crystal; space group; theory; absorption edge at α = 10 μm⁻¹ [eV]; reflectance (589 nm) [%]; 589 nm refractive index; k at 589 nm; 193 nm refractive index; k at 193 nm
H8TiN2F6; P-3m1; DD-r2SCANH; 10.40; 3.202; 1.436; 0.000; 1.502; 0.000